Calculations on hexagonal NpCl3 (space group P63/m) with HSE06 yield a calculated band gap of 3.74 eV.